Calculated properties

formula & space group & case & method & remark & result \\
\hline
CaAlSi & I41md & (110) surface, 13.4 Å film & rVV10 & - & work function φ 3.78 eV \\
Ti2AgAu3Ga2 & P4mm & - & r2SCAN & - & volume per atom 16.9 Å³/atom \\
AlWC$_2$ & P3m1, No. 156 & - & LDA & - & D(E) averaged from about 0.4 eV below to about 0.4 eV above E$_F$ 0.391 states/eV per atom \\
WMnCa$_2$N$_4$ & Pmn2$_1$, No. 31 & neutral V$_\text{N}$ (site 2 of 3), supercell of 32 atoms & HSE06 & - & average outward relaxation of the first-neighbor shell around the defect 0.254 Å; displacement d$_{max}$ of the most displaced host atom 0.421 Å \\
BaMnCO3F2 & P63/m & - & PBEsol & - & largest local magnetic moment (spin contribution) 4.197 μB \\
RhTeBr & P2$_1$/m, No. 11 & nanosheet, 2 ML & LDA & - & E$_{vac}$ − E$_{CBM}$ 5.53 eV \\
HfPd2In & - & (110) film, about 10 Å thick & mTASK & doubtful & work function φ 3.72 eV \\
CaB$_2$N$_4$H$_{16}$ & C2/m, No. 12 & neutral N$_\text{i}$, supercell of 69 atoms & rVV10 & - & displacement d$_{max}$ of the most displaced host atom 1.471 Å \\